DFT results

r²SCAN+rVV10 gives ThBi2 [P4/nmm] a plasma energy along the a direction of 4.92 eV, a plasma energy along the b direction of 4.92 eV, a plasma frequency for light polarized along c of 3.00 eV and a maximum plasma frequency over all directions of 4.92 eV. r²SCAN+rVV10 gives NaIn2S3 [Immm] a plasma energy along the a direction of 4.69 eV, a plasma energy along the b direction of 4.07 eV, a plasma frequency for light polarized along c of 1.52 eV and a maximum plasma frequency over all directions of 4.69 eV. r2SCAN meta-GGA gives GaZn₂Cu₃ [P3m1] a plasma energy along the a direction of 3.87 eV, a plasma energy along the b direction of 3.87 eV and a plasma frequency for light polarized along c of 4.35 eV. r²SCAN+rVV10 gives Ag3Sn [Pm-3m] a plasma energy along the a direction of 8.22 eV, a plasma energy along the b direction of 8.22 eV, a plasma frequency for light polarized along c of 8.22 eV and a maximum plasma frequency over all directions of 8.22 eV. r²SCAN+rVV10 gives Sb₅Se₅S₂ [C2/m] a plasma energy along the a direction of 2.51 eV, a plasma energy along the b direction of 4.19 eV, a plasma frequency for light polarized along c of 0.85 eV and a maximum plasma frequency over all directions of 4.19 eV. r²SCAN+rVV10 predicts that In₃CaN₄ [P-43m] has a plasma energy along the a direction of 0.98 eV, a plasma energy along the b direction of 0.98 eV, a plasma frequency for light polarized along c of 0.98 eV and a maximum plasma frequency over all directions of 0.98 eV. r²SCAN+rVV10 gives Sn₂Au₃Sb [P6₃/mmc] a plasma energy along the a direction of 7.11 eV, a plasma energy along the b direction of 7.11 eV, a plasma frequency for light polarized along c of 6.60 eV and a maximum plasma frequency over all directions of 7.11 eV. r²SCAN+rVV10 predicts that Rb4Pd [P-3m1] has a plasma energy along the a direction of 3.81 eV, a plasma energy along the b direction of 3.81 eV, a plasma frequency for light polarized along c of 1.40 eV and a maximum plasma frequency over all directions of 3.81 eV. r2SCAN meta-GGA gives Zr₄Hf₂KAs₃Te₆ [C2/m] a plasma energy along the a direction of 3.81 eV, a plasma energy along the b direction of 3.78 eV, a plasma frequency for light polarized along c of 0.30 eV and an intermediate plasma frequency ωp normalized to the smallest ωp of 12.6. r²SCAN+rVV10 gives Al₂GaZn [R3m] a plasma energy along the a direction of 9.06 eV, a plasma energy along the b direction of 9.06 eV, a plasma frequency for light polarized along c of 8.89 eV and a maximum plasma frequency over all directions of 9.06 eV. r²SCAN+rVV10 predicts that Y₄Te₃Se [P-3m1] has a plasma energy along the a direction of 2.51 eV, a plasma energy along the b direction of 2.51 eV, a plasma frequency for light polarized along c of 1.79 eV and a maximum plasma frequency over all directions of 2.51 eV. r²SCAN+rVV10 gives MgHgSn [F-43m] a plasma energy along the a direction of 4.63 eV, a plasma energy along the b direction of 4.63 eV, a plasma frequency for light polarized along c of 4.63 eV and a maximum plasma frequency over all directions of 4.63 eV.